Computed values

MgIn2Te4 (I-4, no. 82) by AMSET without the carriers' screening of phonons (r²SCAN's bands fitted to HSE06's, with spin-orbit coupling) -> polar optical phonon (POP) fraction of intrinsic hole scattering at 600 K 92 %, p-type power factor anisotropy at 600 K (AMSET, best-axis peak over worst-axis value at the same doping) 1.0, maximum p-type power factor along the best axis at 600 K from AMSET 11.9 μW/(cm K²), p-type conductivity at p = 10¹⁹ cm⁻³ and 600 K (AMSET) 27 S/cm, AMSET-calculated mobility at 600 K for a hole concentration of 10¹⁹ cm⁻³ 17 cm²/Vs
CuGa5Te8 (P-42m, no. 111) by AMSET without the carriers' screening of phonons (r²SCAN's bands fitted to HSE06's, with spin-orbit coupling) -> polar optical phonon (POP) fraction of intrinsic hole scattering at 600 K 90 %, p-type power factor anisotropy at 600 K (AMSET, best-axis peak over worst-axis value at the same doping) 392.7, maximum p-type power factor along the best axis at 600 K from AMSET 45.5 μW/(cm K²), p-type conductivity at p = 10¹⁹ cm⁻³ and 600 K (AMSET) 51 S/cm, AMSET-calculated mobility at 600 K for a hole concentration of 10¹⁹ cm⁻³ 32 cm²/Vs
Cu2CdSiSe2S2 (C2, no. 5) by AMSET without the carriers' screening of phonons (r²SCAN's bands fitted to HSE06's, with spin-orbit coupling) -> polar optical phonon (POP) fraction of intrinsic hole scattering at 600 K 96 %, p-type power factor anisotropy at 600 K (AMSET, best-axis peak over worst-axis value at the same doping) 1.5, maximum p-type power factor along the best axis at 600 K from AMSET 26.1 μW/(cm K²), p-type conductivity at p = 10¹⁹ cm⁻³ and 600 K (AMSET) 17 S/cm, AMSET-calculated mobility at 600 K for a hole concentration of 10¹⁹ cm⁻³ 10 cm²/Vs
AgCuZnSiTe4 (I-4, no. 82) by AMSET without the carriers' screening of phonons (r²SCAN's bands fitted to HSE06's, with spin-orbit coupling) -> polar optical phonon (POP) fraction of intrinsic hole scattering at 600 K 93 %, p-type power factor anisotropy at 600 K (AMSET, best-axis peak over worst-axis value at the same doping) 1.1, maximum p-type power factor along the best axis at 600 K from AMSET 24.1 μW/(cm K²), p-type conductivity at p = 10¹⁹ cm⁻³ and 600 K (AMSET) 100 S/cm, AMSET-calculated mobility at 600 K for a hole concentration of 10¹⁹ cm⁻³ 62 cm²/Vs
KNbSe2 (P63/mmc, no. 194) by AMSET without the carriers' screening of phonons (r²SCAN's bands fitted to HSE06's, with spin-orbit coupling) -> polar optical phonon (POP) fraction of intrinsic hole scattering at 600 K 93 %, p-type power factor anisotropy at 600 K (AMSET, best-axis peak over worst-axis value at the same doping) 7.0, maximum p-type power factor along the best axis at 600 K from AMSET 39.1 μW/(cm K²), p-type conductivity at p = 10¹⁹ cm⁻³ and 600 K (AMSET) 77 S/cm, AMSET-calculated mobility at 600 K for a hole concentration of 10¹⁹ cm⁻³ 48 cm²/Vs
ZnInPSe (R3m, no. 160) by AMSET without the carriers' screening of phonons (r²SCAN's bands fitted to HSE06's, with spin-orbit coupling) -> polar optical phonon (POP) fraction of intrinsic hole scattering at 600 K 94 %, p-type power factor anisotropy at 600 K (AMSET, best-axis peak over worst-axis value at the same doping) 1.4, maximum p-type power factor along the best axis at 600 K from AMSET 20.0 μW/(cm K²), p-type conductivity at p = 10¹⁹ cm⁻³ and 600 K (AMSET) 34 S/cm, AMSET-calculated mobility at 600 K for a hole concentration of 10¹⁹ cm⁻³ 21 cm²/Vs
MgHg2Se3 (Imm2, no. 44) by AMSET without the carriers' screening of phonons (r²SCAN's bands fitted to HSE06's, with spin-orbit coupling) -> polar optical phonon (POP) fraction of intrinsic hole scattering at 600 K 96 %, p-type power factor anisotropy at 600 K (AMSET, best-axis peak over worst-axis value at the same doping) 2.0, maximum p-type power factor along the best axis at 600 K from AMSET 13.3 μW/(cm K²), p-type conductivity at p = 10¹⁹ cm⁻³ and 600 K (AMSET) 12 S/cm, AMSET-calculated mobility at 600 K for a hole concentration of 10¹⁹ cm⁻³ 7 cm²/Vs
NaInS2 (R-3m, no. 166) by AMSET without the carriers' screening of phonons (r²SCAN's bands fitted to HSE06's, with spin-orbit coupling) -> polar optical phonon (POP) fraction of intrinsic hole scattering at 600 K 93 %, p-type power factor anisotropy at 600 K (AMSET, best-axis peak over worst-axis value at the same doping) 7.6, maximum p-type power factor along the best axis at 600 K from AMSET 18.0 μW/(cm K²), p-type conductivity at p = 10¹⁹ cm⁻³ and 600 K (AMSET) 5 S/cm, AMSET-calculated mobility at 600 K for a hole concentration of 10¹⁹ cm⁻³ 3 cm²/Vs
Cd2Sn2SbP3 (C2) by AMSET without the carriers' screening of phonons (r²SCAN's bands fitted to HSE06's, with spin-orbit coupling) -> polar optical phonon (POP) fraction of intrinsic hole scattering at 600 K 89 %, p-type power factor anisotropy at 600 K (AMSET, best-axis peak over worst-axis value at the same doping) 1.3, maximum p-type power factor along the best axis at 600 K from AMSET 35.3 μW/(cm K²), p-type conductivity at p = 10¹⁹ cm⁻³ and 600 K (AMSET) 88 S/cm, AMSET-calculated mobility at 600 K for a hole concentration of 10¹⁹ cm⁻³ 55 cm²/Vs
RbAgHfTe3 (P21/m) by AMSET without the carriers' screening of phonons (r²SCAN's bands fitted to HSE06's, with spin-orbit coupling) -> polar optical phonon (POP) fraction of intrinsic hole scattering at 600 K 97 %, p-type power factor anisotropy at 600 K (AMSET, best-axis peak over worst-axis value at the same doping) 132.8, maximum p-type power factor along the best axis at 600 K from AMSET 11.6 μW/(cm K²), p-type conductivity at p = 10¹⁹ cm⁻³ and 600 K (AMSET) 27 S/cm, AMSET-calculated mobility at 600 K for a hole concentration of 10¹⁹ cm⁻³ 17 cm²/Vs
Cu2InAlTe4 (I-4, no. 82) by AMSET without the carriers' screening of phonons (r²SCAN's bands fitted to HSE06's, with spin-orbit coupling) -> polar optical phonon (POP) fraction of intrinsic hole scattering at 600 K 92 %, p-type power factor anisotropy at 600 K (AMSET, best-axis peak over worst-axis value at the same doping) 1.0, maximum p-type power factor along the best axis at 600 K from AMSET 24.5 μW/(cm K²), p-type conductivity at p = 10¹⁹ cm⁻³ and 600 K (AMSET) 84 S/cm, AMSET-calculated mobility at 600 K for a hole concentration of 10¹⁹ cm⁻³ 52 cm²/Vs
AgInTeSe (Cc, no. 9) by AMSET without the carriers' screening of phonons (r²SCAN's bands fitted to HSE06's, with spin-orbit coupling) -> polar optical phonon (POP) fraction of intrinsic hole scattering at 600 K 91 %, p-type power factor anisotropy at 600 K (AMSET, best-axis peak over worst-axis value at the same doping) 1.4, maximum p-type power factor along the best axis at 600 K from AMSET 15.7 μW/(cm K²), p-type conductivity at p = 10¹⁹ cm⁻³ and 600 K (AMSET) 36 S/cm, AMSET-calculated mobility at 600 K for a hole concentration of 10¹⁹ cm⁻³ 23 cm²/Vs